{"formula": "Si2H6 adsorbed on Si-terminated IrSi(011) (axes b < a < c) precovered with 2.5 CH2CHCH2 per nm²", "case": "periodic surface cell of 1.57 square nanometres", "xc": "r2SCAN+rVV10//rev-vdW-DF2", "remark": "the same calculation in rev-vdW-DF2 missed its lab check on clean surfaces; it may split as it lands", "adsorption energy (negative if bound) [eV]": -0.37}